An O atom (bonded to 3 In and 1 Zn; 3.40 Å from the defect) at an O vacancy holding one H (charge +1; as H on metal; the missing O was bonded to 3 In; nearest metals In at 2.0 Å, In at 2.0 Å, In at 2.2 Å, Ga at 3.5 Å and Zn at 3.7 Å) in a-InGaZnO (In:Ga:Zn = 3:1:2) was studied in LAK on r²SCAN geometries (remark: such values missed their lab check; a learned potential made the glass), where its nuclear quadrupole coupling constant C_Q of ¹⁷O equals 1.19 MHz.
A full inhibitor layer of butanethiol (bound by BuSH + OH* → C4H9S* + H2O) on amorphous SiO2 surface with an OH density of 4.1 nm⁻² (1.45 nm² cell, 3.4 molecules per nm²) was studied in r²SCAN+rVV10 (remark: this method missed its lab check on layers' densities and losses; one patch of a glass that a learned potential made; the full layer is unfavourable at 200 °C and 100 Pa; the slab has a lower form; this layer may not form), where its mean energy of reaction per molecule equals 0.38 eV and its adsorption reaction energy of the weakest-bound molecule in the layer (negative = exothermic) equals 0.73 eV.
gaseous ZrCp2(NEt2)2 was studied in PBE0-D3(BJ), where its total dipole moment equals 0.31 D, its ε_HOMO equals -5.30 eV, its calculated E_LUMO − E_HOMO equals 4.81 eV, its ZPVE equals 1175.1 kJ mol⁻¹, its standard absolute molar entropy, 298 K equals 661 J/(mol K) and its harmonic wavenumber of the strongest infrared band equals 814 cm⁻¹.
(CH3)3CNH2 adsorbed on Si-terminated t-MoSi2(112) was studied in optB88-vdW//rev-vdW-DF2 (remark: the same calculation in rev-vdW-DF2 missed its lab check on binding energies), where its harmonic ΔG_ads at 200 °C, 10 Pa equals -0.07 eV, its harmonic ΔG_ads at 300 °C, 10 Pa equals 0.19 eV and its harmonic ΔG_ads at 400 °C, 10 Pa equals 0.45 eV.